DFT results

4H-SiC, Cu_C defect, neutral defects on carbon k sites in 4H, 3 unpaired spins each, orientationally averaged by PBEsol (partly with r2SCAN force constants) + T-matrix and Boltzmann transport (remark: the same calculation in r2SCAN missed its lab check; leaves out scattering by the defect's spin or reorientation; from a small supercell, whose images affect the defect strongly) -> concentration of defects at which the phonon thermal conductivity at room temperature falls by 10% 1.3e+18 per cm³, concentration of defects at which the phonon thermal conductivity at room temperature falls by 50% 4.2e+19 per cm³